Simulation summary

r2SCAN on r2SCAN+rVV10 geometries gives a surface Al atom (bonded to F and 3 O, and to N of the adsorbate; 1.5 Å below the adsorbate-free surface's top heavy atom) beside intact adsorbed SiH3(NiPr2) on a-Al2O3 (7.2 F/nm²) (adsorbate coverage of 0.90 per nm²) (remark: one small patch, and a learned potential made the glass; the surface is metastable, as it has a lower form; a bond of the surface opens) a Bader charge of Al (ground state) of 2.50 e and a Bader charge of Al (with the core hole, counting its charge) of 2.86 e.

PBEsol gives As_Si in β-silicon nitride (P63/m) (charge state -1, As relaxed off-center, resembling an interstitial–vacancy pair) (remark: its small supercell probably lowers the symmetry) an on-site force constant of As (softest direction) of 16.0 eV/Å², an on-site force constant of As (intermediate direction) of 19.2 eV/Å² and an on-site force constant of As (stiffest direction) of 27.4 eV/Å².